Calculated properties

B2 Cs1 O6 Pa1 (space group Pmn21, #31)
functional: DFT (r2SCAN)
me*: 37.00 m0

C7H5N3O6 (space group P-1, #2)
functional: r²SCAN+rVV10
electron density-of-states effective mass: 5.7 m0
NC (300 K): 3.4e+20 per cm³
energy separation between the two lowest conduction bands: 0.05 eV
valence-band hole effective mass: 8.1 m0
hole DOS effective mass: 10 m0
hole effective density of states (Nv) at room temperature: 8e+20 per cm³

Al1 Ca2 Mo1 O6 (space group P21/c, #14)
functional: r²SCAN+U
bulk modulus B: 188 GPa

Ca1 In4 Y1 (space group Pmmm, #47)
functional: DFT (r2SCAN)
average volume per atom: 25.9 Å³/atom

La1 Sc1 Se3 (space group Pnma, #62)
functional: r²SCAN+rVV10
avg. Bader charge (La): 1.86 e
avg. Bader charge (Sc): 1.79 e
avg. Bader charge (Se): -1.22 e

Ba3 Br2 O8 Te3 (space group Pnma, #62)
functional: DFT (r2SCAN)
me*: 4.60 m0

RhPtSn2 (space group P-3m1)
functional: DFT (r2SCAN)
Rh 4d PDOS at EF (states/eV/Rh atom): 0.41
Pt 5d PDOS at EF (states/eV/Pt atom): 0.19
Sn 5s PDOS at EF (states/eV/Sn atom): 0.056
Sn 5p PDOS at EF (states/eV/Sn atom): 0.35

MgHfPt (space group P4/nmm)
functional: DFT (r2SCAN)
avg. Bader charge (Mg): 1.48 e
avg. Bader charge (Hf): 1.72 e
avg. Bader charge (Pt): -3.20 e

SrRuSi (space group P4/nmm)
functional: DFT (r2SCAN)
average volume per atom: 25.5 Å³/atom

Pb2Cu(OH)2Cl3 (space group I41/acd)
functional: r²SCAN + spin-orbit coupling
r2SCAN+SOC band gap: 1.70 eV

Ba1 Pd4 Pt1 (space group Cmmm, #65)
functional: DFT (r2SCAN)
unscreened Drude plasma energy: 4.41 eV
smallest principal Drude plasma energy ħω_p: 3.59 eV
energy of the lowest-lying plasmon: 7.22 eV
localised surface plasmon Q factor (−ε1/ε2) for 633 nm light: 0.32
solar energy absorption of an opaque layer: 39 %
VLT (10 nm film): 25 %

Ba3 Fe1 Se6 U1 (space group R-3c, #167)
functional: r²SCAN+rVV10
magnitude of ms(Fe) with SOC: 3.51 μB
magnitude of ms(U) with SOC: 1.90 μB

Br2 I1 Mn1 Tl1 (space group P21/m, #11)
functional: r²SCAN+U+rVV10 shifted to the HSE06 gap
static refractive index n(0): 2.10
optical dielectric constant: 4.42
n at 589 nm: 2.19
Δn (long-wavelength limit): 0.031
589 nm birefringence: 0.038
Abbe number: 17

Ag2 S3 Zr1 (space group Cc, #9)
functional: DFT (r2SCAN)
average volume per atom: 20.1 Å³/atom

Ta3Nb2W4 (space group C2/m)
functional: DFT (r2SCAN)
interband contribution to ε2 at 0.5 eV: 88
interband contribution to ε2 at 0.75 eV: 44
interband contribution to ε2 at 1 eV: 31
interband contribution to ε2 at 1.25 eV: 23
interband contribution to ε2 at 1.5 eV: 20
interband contribution to ε2 at 2 eV: 21

As1 Au1 Mg1 (space group F-43m, #216)
functional: DFT (r2SCAN)
avg. Bader charge (Mg): 1.65 e
avg. Bader charge (Au): -1.15 e
avg. Bader charge (As): -0.50 e